Within rev-vdW-DF2, SiCl* + * → Cl* + Si* on Rh(211), with * a surface site (remark: this method missed its lab check) is found to have a transition-state energy relative to the adsorbed reactant of 0.48 eV.

the reaction cyclo[CH2CH2CH2CH2CH]* → cyclo[CH2CH2CH2CHCH]* + H* on Mo(110) was studied in r²SCAN+rVV10//rev-vdW-DF2 (remark: the same calculation in rev-vdW-DF2 missed its lab check), where its transition-state energy relative to the adsorbed reactant equals 0.23 eV.

the reaction cymene* → cyclo[C(CH(CH2)(CH3))CHCHC(CH3)CHCH]* + H* on Ru(10-15) (cymene: p-cymene) was studied in r²SCAN+rVV10//rev-vdW-DF2 (remark: the same calculation in rev-vdW-DF2 missed its lab check), where its transition-state energy relative to the adsorbed reactant equals 0.48 eV and its apparent activation energy relative to the gas-phase reactant equals -2.93 eV.

Within rev-vdW-DF2, the loss of one H atom from a ligand of adsorbed Ir(acac)2 yielding Ir(CH$_3$C(O)CC(CH$_3$)O)(acac)* and H* on Ir(111) (acac: acetylacetonate) (remark: this method missed its lab check) is found to have a transition-state energy relative to the adsorbed reactant of 0.57 eV.